{"compound": "Ni3PdSi4", "space_group": "P2_1/m", "system": "P in dilute solid solution", "method": "r²SCAN", "remark": "it replaces Si", "solution energy E_sol at solute saturation [eV]": 0.37, "ΔV [Å³ per solute atom]": -0.2}
{"compound": "Ti6Si2B", "space_group": "P-62m", "system": "Y in dilute solid solution", "method": "r²SCAN", "remark": "it replaces Ti", "solution energy E_sol at solute saturation [eV]": 1.75, "ΔV [Å³ per solute atom]": 12.0}
{"compound": "Hf5Al3N", "space_group": "P6_3/mcm", "system": "Ni in dilute solid solution", "method": "r²SCAN", "remark": "it replaces Hf", "solution energy E_sol at solute saturation [eV]": 1.05, "ΔV [Å³ per solute atom]": -12.5}
{"compound": "V8C7", "space_group": "P4_332", "system": "dilute O dopant on a C site (O_C)", "method": "r²SCAN", "solution energy E_sol at solute saturation [eV]": 1.19, "ΔV [Å³ per solute atom]": 0.1}